Calculated properties

Formula, Symmetry, Method, Remark, Formation energy [eV per atom]
AgCa2Si, "Amm2, no. 38", DFT (LDA), doubtful: it includes the strain energy of another functional's geometry, -0.35